Computed values

r2SCAN+rVV10 run on YAuTe₂ (space group Amm2) finished: calculated bandgap = 0.00 eV
HSE06 run on C₁₃H₁₀N₄O₄ (space group P1̄) finished: calculated bandgap = 2.72 eV
r²SCAN run on Ni₆ZnGa (space group P4/mmm) finished: calculated bandgap = 0.00 eV
HSE06 run on Tl₃ErBi₂Se₆ (space group C2/m) (remark: 4f levels left out) finished: calculated bandgap = 1.19 eV
r²SCAN run on VMn₂Fe (space group F4̄3m) finished: calculated bandgap = 0.00 eV
r2SCAN+rVV10 run on CsCaI₂Cl (space group P4/mmm) finished: calculated bandgap = 4.32 eV
HSE06 run on Sr₂YIrO₆ (space group Fm3̄m) finished: calculated bandgap = 0.66 eV
HSE06 run on Mg₂Ru₅SiP₂ (space group P4/mbm) finished: calculated bandgap = 0.00 eV
r²SCAN run on YNiPdSi₂ (space group I4̄m2) finished: calculated bandgap = 0.00 eV
HSE06 run on C₁₈H₃₀Ni₂O₂₄Zn (space group C2) finished: calculated bandgap = 4.50 eV
r2SCAN+U+rVV10 run on CsCu₄Cl₇ (space group Pmn2₁) finished: calculated bandgap = 0.00 eV
HSE06 run on Sr₂FeVO₆ (space group P4/mmm) finished: calculated bandgap = 0.00 eV